HSE06 on r2SCAN geometries gives a recoiling W atom in WSe2 (tungsten selenide) (2H polytype, bonded to 6 Se, 150-atom cell at 0 K, at r2SCAN+rVV10's lattice, kicked along [0.69 0.31 -1 -0.51], 31° from pointing at a bonded neighbour, on a line that passes 1.3 Å from the Se atom 2.2 Å ahead, one trajectory after a recoil of 27.1 eV) (remark: not checked against measurements) an excess energy of the relaxed damaged cell over the undamaged cell of 9.86 eV.

DFT-r2SCAN gives a recoiling N atom in GaN [P63mc] (wurtzite structure, bonded to 4 Ga, 192-atom cell at 0 K, kicked about 3° off [000-1], 3° from pointing at a bonded neighbour, on a line that passes 0.1 Å from the Ga atom 1.9 Å ahead, one trajectory after a recoil of 74 eV) (remark: not checked against measurements) an excess energy of the relaxed damaged cell over the undamaged cell of 8.16 eV.

PBEsol on r2SCAN geometries gives a recoiling O atom in SiO2 (α-quartz structure, bonded to 2 Si, 180-atom cell at 0 K, kicked about 3° off [10-10], 28° from pointing at a bonded neighbour, on a line that passes 0.8 Å from the Si atom 1.4 Å ahead, one trajectory after a recoil of 35.7 eV) (remark: not checked against measurements) an excess energy of the relaxed damaged cell over the undamaged cell of 5.12 eV.

DFT-r2SCAN gives a recoiling Sb atom in Sb2Te3 (tetradymite structure, bonded to 6 Te, 140-atom cell at 0 K, at r2SCAN+rVV10's lattice, kicked along [-0.49 -0.51 1 -0.26], 24° from pointing at a bonded neighbour, on a line that passes 1.3 Å from the Te atom 2.9 Å ahead, one trajectory after a recoil of 13.1 eV) (remark: not checked against measurements) an excess energy of the relaxed damaged cell over the undamaged cell of 2.92 eV.

r2SCAN molecular dynamics gives a recoiling N atom in BN (hexagonal BN structure, bonded to 3 B, 192-atom cell at 0 K, at r2SCAN+rVV10's lattice, kicked along [-0.1 -0.52 0.62 1], 77° from pointing at a bonded neighbour, on a line that passes 1.2 Å from the B atom 3.0 Å ahead) (remark: not checked against measurements) a stored defect energy after relaxation (24.8 eV PKA) of 9.35 eV.

PBEsol on r2SCAN geometries gives a recoiling Hf atom in HfO2 (monoclinic baddeleyite structure, axes a < b < c, β = 99°, bonded to 7 O, 192-atom cell at 0 K, kicked along [-0.6 -0.44 1], 25° from pointing at a bonded neighbour, on a line that passes 0.9 Å from the O atom 2.0 Å ahead, one trajectory after a recoil of 17.2 eV) (remark: not checked against measurements) an excess energy of the relaxed damaged cell over the undamaged cell of 2.78 eV.

PBEsol on r2SCAN geometries predicts that a recoiling Ga atom in GaP (gallium phosphide) [F-43m, no. 216] (bonded to 4 P, 144-atom cell at 0 K, kicked about 3° off [100], 53° from pointing at a bonded neighbour, on a line that passes 1.8 Å from the P atom 4.2 Å ahead, one trajectory after a recoil of 18.8 eV) (remark: not checked against measurements) has an excess energy of the relaxed damaged cell over the undamaged cell of 6.03 eV.

PBEsol on r2SCAN geometries predicts that a recoiling Al atom in AlAs [F-43m] (bonded to 4 As, 144-atom cell at 0 K, kicked along [-1 0.15 0.55], 46° from pointing at a bonded neighbour, on a line that passes 1.1 Å from the As atom 4.6 Å ahead, one trajectory after a recoil of 29.7 eV) (remark: not checked against measurements) has an excess energy of the relaxed damaged cell over the undamaged cell of 9.91 eV.

DFT-r2SCAN gives a recoiling S atom in MoS2 (2H polytype, bonded to 3 Mo, 150-atom cell at 0 K, at r2SCAN+rVV10's lattice, kicked along [-0.11 -0.89 1 -0.55], 104° from pointing at a bonded neighbour, on a line that passes 1.1 Å from the S atom 4.7 Å ahead, one trajectory after a recoil of 14.3 eV) (remark: not checked against measurements) an excess energy of the relaxed damaged cell over the undamaged cell of 6.68 eV.

PBEsol on r2SCAN geometries predicts that a recoiling W atom in WS2 (tungsten sulfide) (2H polytype, bonded to 6 S, 150-atom cell at 0 K, at r2SCAN+rVV10's lattice, kicked about 3° off the line of one of its bonds, towards that neighbour, 3° from pointing at a bonded neighbour, 130° from the c axis, on a line that passes 0.1 Å from the S atom 2.4 Å ahead, one trajectory after a recoil of 27.1 eV) (remark: not checked against measurements) has an excess energy of the relaxed damaged cell over the undamaged cell of 14.09 eV.

PBEsol on r2SCAN geometries predicts that a recoiling Sb atom in GaSb (gallium antimonide) [F-43m, no. 216] (bonded to 4 Ga, 144-atom cell at 0 K, kicked about 3° off [111], 68° from pointing at a bonded neighbour, on a line that passes 2.3 Å from the Ga atom 4.5 Å ahead, one trajectory after a recoil of 11.9 eV) (remark: not checked against measurements) has an excess energy of the relaxed damaged cell over the undamaged cell of 2.61 eV.